{"compound": "Ti2TaO6", "space_group": "C2/m, no. 12", "method": "r2SCAN+U", "density [g/cm³]": 6.42, "energy above competing phases [meV/atom]": 47}
{"compound": "Y4NiMn3O12", "space_group": "P-1, no. 2", "method": "r2SCAN+rVV10", "formation energy [eV per atom]": -3.01}